1. pristine Ta(110), Si atom (in C3H9Si; bonded to 3 C, and to 3 Ta of the surface) of reacted SiMe3Cl (split into C3H9Si (on Ta) and Cl (on Ta)), coverage 0.81 per nm²: PBEsol ΔSCF on r²SCAN+rVV10 geometries (remark: its lab check passed, but had no case like this; other products may be lower) E_B(Si 2p3/2) (E_F = 0, calibrated to one experimental line) 99.87 eV
2. α-cristobalite SiO2(101) surface with 2.4 OSi(CH3)3 and 2.4 OH groups per nm², C atom (in a molecule with no bond to the surface; bonded to 3 H and N; one of 4 alike) of intact adsorbed Zr(NEtMe)4, coverage 0.61 per nm²: PBEsol ΔSCF on r²SCAN+rVV10 geometries (remark: not checked against measurements; one of several forms of this termination) core-electron binding-energy shift, C 1s, relative to C bonded to 3 H and N in Zr(NEtMe)4 gas, averaged over 4 such sites -0.80 eV
3. monoclinic HfO2 in P21/c, Ca on Hf's site: HSE (remark: a charge may not be stable; a further charge may be stable) maximum stable charge state, q_max 1 e
4. In2O3:Se (Ia-3, [Se] = 9.5×10²⁰ cm⁻³, 2.08% of O sites), periodic array of neutral dopants, at the undoped r2SCAN lattice, no spin-orbit coupling: HSE06 on r²SCAN geometries (remark: not checked against measurements) conduction band velocity renormalization v/v_undoped at the nominal Fermi level for one electron per dopant (corrected for Brillouin-zone folding) 1, retained spectral weight (unfolded conduction band, at the level for 1 electron/dopant) 96 %, Se character of the conduction band at the Fermi level corresponding to one electron per dopant 1.5 %, projected weight of the undoped conduction band on the atom to be replaced, at the level one electron per dopant would reach 1.0 %
5. oxygen vacancy with 2 incorporated hydrogen atoms near the interface of monoclinic HfO2(001) on amorphous SiO2, 5.9 Å into the monoclinic HfO2 from interface 1: HSE (remark: one site in one model; its depth differs with its charge) M_tot (spin) for charge state 0 0.00 μB
6. hexagonal BN, Be-for-B substitution neighboring a Be-for-B substitution, at the measured lattice, charge -1, spin 1/2, about C2 symmetry: HSE summed spin population Σρ(B) 0.02 electrons, summed spin population Σρ(Be) 0.04 electrons, summed spin population Σρ(N) 0.94 electrons
7. bare (010)-oriented β-Ga2O3 surface, surface Ga atom (bonded to 3 O, and to Cl of the adsorbate; 0.3 Å below the adsorbate-free surface's top heavy atom; one of 5 alike) beside reacted TaCl5 (split into Cl4Ta (on Ga and O) and Cl (on Ga)), coverage 0.73 per nm²: r²SCAN on r²SCAN+rVV10 geometries (remark: the surface is metastable, as it has a lower form; other products may be lower) Bader atomic charge q(Ga) in the electronic ground state 1.82 e, net Bader charge of the core-ionized gallium atom, core-hole charge included 2.16 e, peak-to-peak variation of the initial-state gallium 2p3/2 shift among like atoms 0.85 eV
8. clean (110) surface of GaAs, recoil ejection of As from the surface, kick 50° from the outward normal at a random open azimuth to the As atom, which has 3 As-Ga bonds to the surface and is outermost, 1.35 nm² cell at 0 K: r²SCAN (remark: not checked against measurements) energy to remove a neutral As atom to infinity without relaxation 5.75 eV
9. ferroelectric Pca2_1 ZrO2(111) film sandwiched between Ru(0001) electrodes under short-circuit conditions, 6 cation planes thick, hcp Ru strained to fit the film, abrupt single-domain model, polarization counted from cubic fluorite, with 1/2 N added for each outermost cation at its top interface, polarized away from the top interface: PBEsol on r²SCAN+rVV10 geometries (remark: the same calculation in HSE06 missed its lab check) Schottky barrier for electrons Φ_Bn (P away from the contact) 1.63 eV, electron Schottky barrier height with polarization pointing toward the interface 1.61 eV, hole Schottky barrier height with polarization pointing away from the interface 2.18 eV, hole barrier Φ_h at the interface with positive bound polarization charge 2.21 eV
10. amorphous In-Ga-Zn oxide (In:Ga:Zn = 1:3:6), Zn atom (bonded to 4 O; 2.82 Å from the defect) at an O vacancy (charge +2; the missing O was bonded to 4 Zn; nearest metals Zn at 2.4 Å, Zn at 2.8 Å, Zn at 3.0 Å, Zn at 3.1 Å and Ga at 3.6 Å): LAK on r²SCAN geometries (remark: such values missed their lab check; a learned potential made the glass; includes a lasting rearrangement of the glass) ⁶⁷Zn C_Q 28.4 MHz
11. H_i in a-In-Ga-Zn-O (In:Ga:Zn = 1:2:1), 171-atom sample no. 6: DD-PBE0 + transition-state theory with r²SCAN prefactors (remark: a learned potential made the glass; the activation energy is too high, to judge by measurements) base-10 logarithm of the defect diffusivity in cm²/s at 200 °C, Fermi energy at the conduction band edge, with trapping at charge -1 -11.8
12. interstitial Cu near the interface of amorphous Al2O3 on amorphous InGaZnO4, 1.2 Å into the amorphous InGaZnO4 from interface 1, bonded to 4 O at charge +3, bonded to 3 O at charge +1, Fermi level at the VBM of amorphous InGaZnO4, against fcc Cu: HSE (remark: one site in one model; not converged with the cell's size; a hybrid's energy for a metal is a doubtful reference; not checked against measurements) defect formation energy in charge state +3 -3.82 eV
13. reaction Al(Me-amd)(CH3)2* → Al(Me-amd)(CH3)* + CH3* on Al-terminated Ni2Al3(10-11), Me-amd: N,N'-dimethylacetamidinate: r²SCAN+rVV10//rev-vdW-DF2 (remark: the same calculation in rev-vdW-DF2 missed its lab check) forward barrier E_a,fwd, referenced to the adsorbed reactant 0.52 eV, transition-state energy referenced to the vapour-phase reactant -1.90 eV
14. reaction Si2Cl6* → 2 SiCl3* on Ni-terminated δ-Ni2Si(100) (axes b < a < c) precovered with 3.8 Cl per nm², 1.05 nm² cell: rev-vdW-DF2 (remark: this method missed its lab check on clean surfaces' barriers; the barrier may be too high, as the path starts above the reactants' lowest state; the surface itself rearranges; the layer rearranges into a higher form than its reference, and a lower one may exist; only an estimate, as no saddle converged; the clean surface's value is doubtful) E_TS(covered) − E_TS(clean), both relative to the gas phase 0.06 eV
15. ZrCl4 on the bare Ge(111) (2×2) adatom–rest-atom surface, coverage 0.60 per nm², intact: ωB97M-V//r²SCAN+rVV10 (remark: the same calculation in r2SCAN+rVV10 missed its lab check) E_slab+ads − E_slab − E_ads,free -1.22 eV
16. ligand dissociation step Ir(acac)2* → Ir(acac)* + acac* over Ir(100), acac: acetylacetonate: harmonic transition-state theory on RPBE//rev-vdW-DF2 (remark: the barrier may be far too high, as the path may not begin at the reactant's lowest pose) decadic logarithm of the forward rate coefficient in s⁻¹ at 200 °C 4.5, decadic logarithm of the forward rate coefficient in s⁻¹ at 300 °C 6.0, decadic logarithm of the forward rate coefficient in s⁻¹ at 400 °C 7.0, log10 of the site-normalized backward rate constant in s⁻¹ at unit coverages, 300 °C 3.7
17. reaction Ru(cymene)(chd)(g) + 5 CH3CH(CH3)OH(g) → Ru(s) + 5 CH3C(CH3)O(g) + 8 C2H4(g), chd: 1,3-cyclohexadiene, cymene: p-cymene: r²SCAN+rVV10//rev-vdW-DF2 (remark: this method missed its lab check, putting depositions too far uphill) reaction energy (electronic) 7.35 eV, Gibbs reaction energy at 200 °C, all gases at 1 bar each 0.37 eV, Gibbs reaction energy at 300 °C, all gases at 1 bar each -0.90 eV, Gibbs reaction energy at 400 °C, all gases at 1 bar each -2.17 eV
18. sinoite (Si2N2O), Fe-for-Si substitution, net spin 5 μB at charge -1 and 4 μB at charge -2: DD-r²SCAN ΔQ (-1/-2) 1.48 amu^½ Å, maximum atomic displacement between charge states -1 and -2 0.19 Å
19. Al2 As1 Sb1 in P-4m2, Mn-for-Al substitution, an ordered alloy: DD-RSH-CAM (remark: this method missed its lab check on levels) emission bandwidth at 300 K for electron capture by a center of charge 0 0.25 eV
20. (CH3)3CNH2 adsorbate on Rh(111) with an existing adlayer of 1.9 C5H4Me per nm², 1.57 nm² cell: rev-vdW-DF2 adsorbate net charge from Bader charge analysis 0.12 e, adsorption-induced work function change -0.36 eV, highest harmonic wavenumber of the adsorbate 3313 1/cm
21. gas-phase dissociation Sb(tBu)Cl2⁻ → SbCl2⁻ + tBu: ωB97M-V//ωB97X-D3(BJ) (remark: not checked against measurements; a ground state's spin is unsure) reaction energy for dissociation at 0 K 1.81 eV
22. third TS of the aqueous SiH2(GeH3)-GeH3 + HF reaction (Si-Ge bond-breaking pathway, cluster model of SiGe), 4 further explicit waters, etchant at 1 mol/L, associative path; at this point: H transfer: ωB97M-V/SMD//B3LYP-D4 bond order (Wiberg) of the Si–Ge linkage to the departing fragment 0.05, IAO-derived charge of the silicon center 0.89 e, q_IAO(leaving Ge) -0.13 e
23. InSb (F-43m) with Cd on 3.12% of the In sites (4.5×10²⁰ cm⁻³), periodic array of neutral dopants, at the undoped r2SCAN+rVV10 lattice, no spin-orbit coupling: r²SCAN (remark: not checked against measurements) ΔE_VBM (doped minus undoped, host cores aligned) 0.058 eV, band-unfolding weight of the VBM state 99 %, Cd share of the VB edge 1.2 %, CBM shift upon doping, with host-core alignment 0.064 eV, CBM spectral weight 98 %, Cd character at the bottom of the conduction band 0.9 %
24. interstitial oxygen near the interface between amorphous ZrO2 and the underlying amorphous Al2O3, 3.2 Å into the amorphous ZrO2 from interface 2, bonded to 2 O at charge +2, bonded to 3 Zr at charge -2: TASK (remark: one site in one model; the defect moves or rebonds away from this site; its depth differs with its charge; the same calculation in HSE06 missed its lab check) effective correlation energy U_eff at charge state 0 1.09 eV, effective correlation energy U_eff at charge state -1 -0.17 eV
25. Al1 N1, Ca-for-Al substitution, charge +1, spin 1, about Cs symmetry, nucleus: Al with 4 N at 1.86 to 1.91 Å, 1.91 Å from the atom with the most spin, mean of 2 alike: r²SCAN on HSE06 geometries e²qQ/h of ²⁷Al 5.82 MHz, local spin population from Voronoi analysis -0.005 electrons
26. indium gallium oxide (amorphous, 2 In per 1 Ga), O atom (bonded to 2 In and 1 Ga; 3.56 Å from the defect) at an O vacancy holding one H (charge +1; as H on metal; the missing O was bonded to 3 In and 1 Ga; nearest metals In at 2.2 Å, In at 2.2 Å, In at 2.2 Å, Ga at 2.3 Å and Ga at 4.0 Å): HSE06 on r²SCAN geometries (remark: such values missed their lab check; a learned potential made the glass) electric quadrupole coupling constant C_Q of the O-17 nucleus 5.14 MHz
27. transition state of the gas-phase addition Mo((CH3)3CN)2Cl2 + Si2H6 → Mo(SiH3NC(CH3)3)((CH3)3CN)(SiH3)Cl2, singlet path: ωB97X-D3(BJ) absolute value of the imaginary frequency 280 1/cm, r_Mo–Si (extra reactant–reactant bond) 2.81 Å, bond order (Mayer) of the additional Mo···Si bonding interaction between the reactants 0.24, q_Hirshfeld (first reactant fragment) 0.09 e
28. amorphous oxide with a metal composition of In:Ga:Zn = 10:1:1, O atom (bonded to 2 In and 1 Zn; 2.82 Å from the defect) at an O vacancy with one H 3.3 Å away (charge -1; as H on metal; the missing O was bonded to 2 Ga and 1 Zn; the metals nearest to the vacant site are Ga at 1.6 Å, In at 2.0 Å, Ga at 2.2 Å, Zn at 3.3 Å and In at 3.7 Å): LAK on r²SCAN geometries (remark: such values missed their lab check; a learned potential made the glass; it may ionize in a larger cell; metals trap two of the electrons, and in HSE06 such forms are almost never as stable as charge +1; includes a lasting rearrangement of the glass) electric quadrupole coupling constant C_Q of the O-17 nucleus -3.13 MHz
29. AlI3* → AlI2* + I* on Al/Ni-terminated NiAl(110) with 1.2 iPr-dad per nm², 1.64 nm² cell, iPr-dad: 1,4-diisopropyl-1,4-diazabutadiene: harmonic transition-state theory on RPBE//rev-vdW-DF2 (remark: an adsorbed state may be short-lived; an earlier saddle may be higher; may be too fast, as any rise to the separated fragments isn't counted) decadic logarithm of the forward rate coefficient in s⁻¹ at 200 °C 10.4, decadic logarithm of the forward rate coefficient in s⁻¹ at 300 °C 10.7, decadic logarithm of the forward rate coefficient in s⁻¹ at 400 °C 10.9
30. ferroelectric Pca2_1 HfO2(001) film sandwiched between W(110) electrodes under short-circuit conditions, 8 cation planes thick, bcc W strained to fit the film, abrupt single-domain model, polarization counted from cubic fluorite, with 1/2 O added for each outermost cation at its top interface, polarized toward the top interface: r²SCAN+rVV10 (remark: the same calculation in HSE06 missed its lab check) Schottky barrier for electrons Φ_Bn (P away from the contact) 1.84 eV, electron Schottky barrier height with polarization pointing toward the interface 2.15 eV, hole Schottky barrier height with polarization pointing away from the interface 3.13 eV, hole barrier Φ_h at the interface with positive bound polarization charge 2.83 eV
31. glassy Hf2Si2O5N2, reaction Si-O + HCl → Si-Cl + H-O of one molecule with one Si-O bond, at one 1.67 Å bond picked as typical, with the attacked Si bonded to 2 O and 2 N, and the leaving O to 2 Si at an angle of 129° to the bond, in the product: r²SCAN+rVV10 (remark: a learned potential made the glass; other bonds change too) Bader effective charge of the Si being attacked 3.06 e, Bader charge q(O) of the leaving atom -1.48 e, Bader charge of the molecule-derived Cl -0.76 e, q_Bader(transferred H) 0.64 e
32. Al(CH3CH(CH2)CH3)3 adsorbed on Al/Sc-terminated Al3Sc(111) precovered with 2.0 acac per nm², 2.03 nm² cell, acac: acetylacetonate: r²SCAN+rVV10//rev-vdW-DF2 (remark: the same calculation in rev-vdW-DF2 missed its lab check on clean surfaces) chemisorption or physisorption energy (negative if bound) -0.93 eV